Calculated properties

When one Kr atom in LaAlO3 in the amorphous state is calculated with r²SCAN+rVV10 (remark: not checked against measurements; a learned potential made the glass; in some cells a lower path may be missing, or the energy may include a settling of the glass, or what the saddle joins is unconfirmed, or the barrier is only a lower bound for its path, or counted from a lower form of the glass), the median diffusion barrier over 5 cells (highest point on the lowest-barrier path through the glass, relative to the lowest-energy site) is 2.97 eV and the ZPE-corrected diffusion barrier (highest point on the lowest-barrier path through the glass, relative to the most stable site, median of 5 cells) is 2.98 eV.